| crystal | functional | remark | bond dissociation energy at 0 K [eV] |
|---|---|---|---|
| the gas-phase dissociation CCl2Br2 → CCl2Br + Br | ωB97M-V//ωB97X-D3(BJ) | not checked against measurements | 2.20 |
| gas-phase dissociation TiCl3(OSiMe3) → TiCl2(OSiMe3) + Cl | B2GP-PLYP-D3(BJ)//ωB97X-D3(BJ) | not checked against measurements | 4.16 |
| reaction SbO(OH)(g) → SbO(g) + OH(g) | CCSD(T)//ωB97X-D3(BJ) | not checked against measurements | 3.69 |
| gas-phase dissociation AsMe2(SMe) → AsMe2 + SMe | PBE0-D3(BJ)//ωB97X-D3(BJ) | not checked against measurements | 2.59 |
| the gas-phase dissociation HfCp(OMe)3 → HfCp(OMe)2 + OCH3 | B2GP-PLYP-D3(BJ)//ωB97X-D3(BJ) | not checked against measurements | 4.94 |
| gas-phase dissociation TeMe(NCO) → TeMe + NCO | PBE0-D3(BJ)//ωB97X-D3(BJ) | not checked against measurements | 2.57 |
| the gas-phase dissociation RhH(PF3)3 → RhH(PF3)2 + PF3 | B2GP-PLYP-D3(BJ)//ωB97X-D3(BJ) | not checked against measurements | 1.88 |
| gas-phase dissociation P(vinyl) → P + C2H3 | B2GP-PLYP-D3(BJ)//ωB97X-D3(BJ) | not checked against measurements | 3.55 |
| the gas-phase dissociation Ru(allyl)I(CO) → Ru(allyl)(CO) + I | r2SCAN-D4//ωB97X-D3(BJ) | not checked against measurements | 3.05 |
| removal of one fluorine atom from an isolated CrOF2 molecule to leave CrOF | PBE0-D3(BJ)//ωB97X-D3(BJ) | not checked against measurements | 4.79 |
| Sr(allyl)(g) → Sr(g) + allyl(g) | CCSD(T)//ωB97X-D3(BJ) | not checked against measurements | 1.50 |
| the gas-phase dissociation Mo(EtCp)2H → Mo(EtCp)2 + H | B2GP-PLYP-D3(BJ)//ωB97X-D3(BJ) | not checked against measurements | 2.72 |
| gas-phase dissociation TiF4(SMe2) → TiF3(SMe2) + F | B2GP-PLYP-D3(BJ)//ωB97X-D3(BJ) | not checked against measurements | 5.42 |
| removal of one chlorine atom from an isolated GeCl2(NH2)2 molecule to leave GeCl(NH2)2 | PBE0-D3(BJ)//ωB97X-D3(BJ) | not checked against measurements | 4.05 |
| gas-phase dissociation RhCp(PMe3) → RhCp + PMe3 | B2GP-PLYP-D3(BJ)//ωB97X-D3(BJ) | not checked against measurements; a ground state's spin is unsure | 2.14 |
| reaction GaH(NH2)2(g) → GaH(NH2)(g) + NH2(g) | r2SCAN-D4//ωB97X-D3(BJ) | not checked against measurements | 3.65 |